According to AM05, a neutral Ga vacancy in CuAu-ordered Ga2PAs [P-4m2] (32-atom cell, from the pure elements) (remark: doubtful: it includes the strain energy of another functional's geometry) has a formation energy E_f of 3.80 eV. According to PBE+D3(BJ), the neutral nitrogen vacancy in Ga1 N1 (36-atom cell, Ga-rich) (remark: doubtful: it includes the strain energy of another functional's geometry) has a formation energy E_f of 2.75 eV. At the r²SCAN level, the neutral magnesium vacancy in Al1 B4 Mg1 [Immm, #71] (24-atom cell, from the pure elements) shows a formation energy E_f of 2.12 eV. At the GGA-PBEsol level, the neutral carbon vacancy in C1 Hf1 N1 Zr1 [R3m, #160] (28-atom cell, from the pure elements) (remark: doubtful: it includes the strain energy of another functional's geometry) shows a formation energy E_f of 1.83 eV. At the SevenNet-l3i5 (machine-learned potential) level, the neutral hafnium vacancy (site 3 of 3) in C2 Hf1 Si1 [P3m1, #156] (36-atom cell, from the pure elements) shows a formation energy E_f of 7.15 eV. According to GGA-PBEsol, the neutral gallium vacancy in a sheet of Ga1 Se1 (32-atom cell, Se-rich) has a formation energy E_f of 1.37 eV. At the GGA-PBE level, the neutral nitrogen vacancy in Al1 As1 Ga1 N1 [P3m1, #156] (36-atom cell, from the pure elements) shows a formation energy E_f of 1.14 eV. At the GGA-PBE level, the neutral indium vacancy in Al3 As4 In1 [Amm2, #38] (32-atom cell, from the pure elements) shows a formation energy E_f of 3.16 eV. At the SevenNet-l3i5 (machine-learned potential) level, the neutral selenium vacancy (next to 3 Ta) in Se4 Ta1 W1 [P-6m2, #187] (24-atom cell, from the pure elements) (remark: doubtful: it includes the strain energy of another functional's geometry) shows a formation energy E_f of 2.06 eV. According to r²SCAN, the neutral ruthenium vacancy in Mo1 Ru1 [P-6m2, #187] (under +1.2% of biaxial strain in the (0001) plane, 36-atom cell, Mo-rich) has a formation energy E_f of 3.00 eV. According to rVV10, a neutral tungsten antisite on the molybdenum site (site 1 of 3) in Mo3 Se6 Te2 W1 [P3m1, #156] (36-atom cell, from the pure elements) (remark: doubtful: it includes the strain energy of another functional's geometry) has a formation energy E_f of 0.52 eV. According to r2SCAN+D3(BJ), a neutral Li interstitial in SbI3 [P-31m] (24-atom cell, I-rich) (remark: doubtful: it includes the strain energy of another functional's geometry) has a formation energy E_f of -1.03 eV. At the GGA-PBEsol level, the neutral aluminum vacancy (site 3 of 5) in Al10 Mo1 W1 [P312, #149] (36-atom cell, from the pure elements) (remark: doubtful: it includes the strain energy of another functional's geometry) shows a formation energy E_f of 2.16 eV. At the PET-OMat-S (machine-learned potential) level, a neutral germanium antisite on the silicon site (site 2 of 5) in Ge1 N8 Si5 [Pm, #6] (28-atom cell, from the pure elements) shows a formation energy E_f of 2.50 eV. At the AM05 level, a neutral Te vacancy (site 1 of 3) in ZnCd5Te6 [P31m] (36-atom cell, from the pure elements) (remark: doubtful: it includes the strain energy of another functional's geometry) shows a formation energy E_f of 2.67 eV. According to GGA-PBE, the neutral oxygen vacancy (site 2 of 6) in Hf3 O8 Zr1 [Amm2, #38] (24-atom cell, from the pure elements) has a formation energy E_f of 5.80 eV. At the MACE-MPA-0 (machine-learned potential) level, neutral carbon in an interstitial position in La1 Pd2 Zn1 [P6₃/mmc, #194] (32-atom cell, from the pure elements) shows a formation energy E_f of 2.08 eV. At the GGA-PBE level, the neutral titanium vacancy in A15 Ti₃Ir (32-atom cell, Ir-rich) shows a formation energy E_f of 1.42 eV. According to r²SCAN, the neutral selenium vacancy in pyrite-type OsSe₂ (24-atom cell, Os-rich) has a formation energy E_f of 3.92 eV. At the DFT-LDA level, a neutral O vacancy (site 1 of 4) in Mg4CdCuO6 [P2/m] (24-atom cell, from the pure elements) shows a formation energy E_f of 3.92 eV. According to GGA-PBE, the neutral gallium vacancy (next to 4 As) in Al1 As2 Ga2 Sb1 [Imm2, #44] (30-atom cell, from the pure elements) has a formation energy E_f of 3.13 eV. According to MACE-MPA-0+D3(BJ) (machine-learned potential), a neutral zirconium antisite on the barium site in Ba2 Hf1 O6 Zr1 [P4/mmm, #123] (30-atom cell, from the pure elements) has a formation energy E_f of 2.86 eV. At the GGA-PBEsol level, the neutral indium vacancy (site 2 of 2) in As2 Ga1 In1 [P-4m2, #115] (24-atom cell, from the pure elements) shows a formation energy E_f of 3.18 eV. According to SevenNet-l3i5 (machine-learned potential), the neutral germanium vacancy (site 2 of 5) in Ge5 N8 Si1 [Pm, #6] (28-atom cell, from the pure elements) has a formation energy E_f of 9.05 eV.